Hf3 S1 Se5 (space group No. 157) by rev-vdW-DF2 -> hole mass (harmonic mean over directions) 0.309 m_e, shear modulus (Hill average) 26.13 GPa, Young's modulus (Hill average) 63.73 GPa, highest zone-centre vibration of the computed cell 288.2 cm⁻¹, energy of mixing from HfSe2 and HfS2 in the P-3m1 structure 1.740 meV/atom, Poisson's ratio (Hill average) 0.220
Bi4S4Br3Cl (space group Pm) by PBE+D3(BJ) -> hole mass (harmonic mean over directions) 0.827 m_e, energy of mixing from BiSBr and BiSCl in the Pnma structure 1.387 meV/atom
HgZnSe2O8 (space group Pm) by PBE+D3(BJ) -> hole mass (harmonic mean over directions) 1.681 m_e
ordered GeS0.5Se0.5 (space group No. 11) by rev-vdW-DF2 -> hole mass (harmonic mean over directions) 0.473 m_e
Lu1 O4 Ta1 (space group No. 7) by DFT (PBE) -> hole mass (harmonic mean over directions) 2.575 m_e
Al4 Ga2 In1 O12 Sc1 (space group No. 1) by DFT (PBE) -> hole mass (harmonic mean over directions) 4.410 m_e
Zr2Br3Cl5 (space group P1) by PBE+D3(BJ) (remark: doubtful) -> hole mass (harmonic mean over directions) 3.188 m_e
Al2 Ga2 In1 Sb5 (space group No. 5) by DFT (PBEsol) -> hole mass (harmonic mean over directions) 0.080 m_e, energy of mixing from In3Ga2Sb5 and Al3Ga2Sb5 in the C2 structure 0.722 meV/atom